DFT results

PET-OMAD-S (machine-learned potential) predicts that Fe (space group Fm-3m) (at 5 GPa) has an incompressibility of 327 GPa. Measurements on Fe (bcc, Im-3m) at ambient pressure find a bulk modulus of 168 GPa.

PBEsol gives Ge$_2$Sn$_2$S$_3$Se (space group #160) an incompressibility of 49 GPa.

PBEsol gives Ca4Zr3O10 (space group I4/mmm) a mean atomic volume of 13.9 Å^3/atom.

PBEsol gives Ni$_4$AgAl$_5$ (space group #123) an incompressibility of 154 GPa.

PBEsol gives Mo$_2$TiSi$_3$ (space group #38) (uniaxial [010] strain of +0.75%) a mean atomic volume of 14.1 Å^3/atom.

HSE06 gives EuZn (space group #123) a magnetic moment of 0.00 μB/atom.

HSE06 gives Mg$_2$La$_4$TlGaN$_2$ (space group #139) a mean atomic volume of 23.3 Å^3/atom.

r2SCAN gives Ni$_3$Ge (space group #194) (uniaxial [1$\bar{1}$00] strain of -2.4%) a mean atomic volume of 10.9 Å^3/atom.

r2SCAN gives ordered Ba$_{0.5}$Sr$_{0.5}$F (space group #166) (-1.5% equibiaxial strain in (0001)) a lowest zone-center optical phonon frequency (negative if imaginary) of 75.06 1/cm.

r2SCAN gives LaAgTe (space group #129) (uniaxial [100] strain of -0.75%) (remark: without LO-TO splitting) a highest phonon wavenumber at q = 0 (without LO–TO splitting) of 140 1/cm.

r2SCAN gives SrAg$_2$AlGe (space group #5) a cell parameter a of 6.118 Å, a b-axis length of 11.60 Å, a c-axis length of 4.219 Å, a density of 6.167 g cm⁻³, a nearest-neighbor distance averaged over all atoms of 2.760 Å and an average distance between Al and its 8 nearest neighbours of 2.875 Å.

r2SCAN predicts that Ru$_2$Co$_2$Ni (space group #10) (-2% equibiaxial strain in (001)) has a mean atomic volume of 11.8 Å^3/atom.

PBEsol gives LiAuF4 (space group C2/m) a mean electronic dielectric constant ε$_∞$ of 2.655 and a directionally averaged long-wavelength refractive index of 1.629.

HISS+SOC gives LaZnAs (space group #156) (lattice parameters set to LaAuAs values) a D(E) averaged from about 0.2 eV below to about 0.2 eV above E$_F$ of 0.106 states/eV per atom.

PBEsol gives YTa$_2$Ru$_3$ (space group #123) an incompressibility of 179 GPa.

PET-OMAD-S (machine-learned potential) gives stannite-type Cu$_2$CdSnSe$_4$ a C44 of 28.10 GPa, an isotropic Poisson ratio (VRH) of 0.351, a polycrystalline P-wave velocity of 3.846 km s⁻¹, a shear sound speed (polycrystalline) of 1.841 km s⁻¹ and a Debye temperature Θ$_D$ from the average sound velocity of 213.7 K.

DD-r2SCANH gives GaAl$_2$PAs$_2$ (space group #156) (under 2 GPa pressure) a theoretical E$_g$ of 2.03 eV.

evGW0@r2SCAN predicts that ordered Ba$_{0.8}$Sr$_{0.2}$O (space group #87) has a theoretical minimum vertical band gap of 3.539 eV.

PBEsol+SOC predicts that Fe$_2$Co (space group #164) (-3% equibiaxial strain in (0001)) has a D(E) averaged from about 0.2 eV below to about 0.2 eV above E$_F$ of 0.516 states/eV per atom, a largest on-site spin moment of 2.652 μB and a max. abs. orbital moment on a single atom of 0.071 μB.

SevenNet-l3i5+D3(BJ) (machine-learned potential) predicts that Zn$_2$TiPbO$_6$ (space group #146) has a lowest zone-center optical phonon frequency (negative if imaginary) of 97.32 1/cm.

PBEsol+DMFT predicts that MgZrFe4 (space group F-43m) has a largest paramagnetic-state d-shell local moment at long times of 1.289 μB, a largest instantaneous d-shell magnetic moment of 2.141 μB and an effective mass enhancement of 2.994.

LDA gives FeGa2Si (space group P63/mmc) a theoretical E$_g$ of 0.00 eV.

BEEF-vdW predicts that W$_2$Cu (space group #164) has a lowest zone-center optical phonon frequency (negative if imaginary) of 66.49 1/cm.

TASK gives AlSb (under biaxial strain of +2.4% in the (110) plane, other dimensions fixed) a theoretical minimum vertical band gap of 2.387 eV. When unstrained AlSb (F-43m) is measured, the smallest direct gap is 2.3 eV (300 K).